We ran HISS on the (010) surface of CoCrAs2 in Pmn21 (10.7 Å film) and found that its calculated Eg is 0.00 eV.